Simulation summary

Formula; Symmetry; System; Method; Remark; Calculated band gap Eg [eV]
Ba₂OsBiO₆; R-3, no. 148; uniaxial [1-100] strain of +0.75%; SOGGA; "not the ground state; doubtful: the gap is so narrow that the bands may be crossed or inverted"; 0.13
Be2CdSSe2; Cmc21; -; evGW@r²SCAN; -; 4.34
Al2In2PAsSb2; Fmm2; +1% uniaxial strain along [100]; DFT (LDA); -; 0.21
Li₂AlInSeS₃; P1, no. 1; -; hybrid DFT (HSE06); -; 3.77
cesium arsenate (Cs₃AsO₄); P6₃, no. 173; -; GAM; -; 2.19
LaCoSi; I4₁md, no. 109; in the unit cell of LaPdSi; r²SCAN+rVV10; -; 0.00
SnHfSiGeO₇; P1, no. 1; -; rev-vdW-DF2; -; 3.03
MgCd₂O₃; P-3m1, no. 164; -; M08-HX; -; 5.29
Zr3S2Se4; R3; -; GFN1-xTB (tight binding); doubtful: it relaxed to a cell whose proportions differ from the given one's by over 8%; 0.16
CrLi₈; I4/mmm, no. 139; in the unit cell of CrAu₈; hybrid DFT (HSE06); -; 0.00
SrAuO₂; C2/m, no. 12; -; SCAN0; -; 3.82
CaHN; Pnma, no. 62; -; hybrid DFT (HSE06); -; 3.41
SrCaLa₂Cu; P4/mmm, no. 123; -; optB86b-vdW; -; 0.00
RbCu₃S₂; C2/m, no. 12; -; DFT (r2SCAN); -; 0.79
ScAgIn; Amm2; -; optB86b-vdW; -; 0.00
ordered PtGa₀.₂₅Al₀.₇₅; P4/mmm, no. 123; -; hybrid DFT (HSE06); -; 0.00